native copper oxide, modeled as Cu2O(100) with 5.6 bridging OH groups per nm², versus amorphous SiO2 with 4.1 OH groups per nm², initial uptake of (2,4-dimethylpentadienyl)(ethylcyclopentadienyl)ruthenium with no inhibitor, precursor at 10 Pa / transition-state theory on r2SCAN+rVV10 (no better than guessing on published processes) (remark: this method missed its lab check on sticking probabilities; first steps on ideal surfaces, not a film's selectivity; one patch of a glass that a learned potential made; the slab has a lower form; this approach missed its lab check on selectivity; uptake on SiO2 is rough; uptake on oxidised Cu may be too low) / log10 of the uptake rate on oxidised Cu over that on SiO2 (250 °C) 0.7 / log10 of the uptake rate on oxidised Cu over that on SiO2 (350 °C) -0.5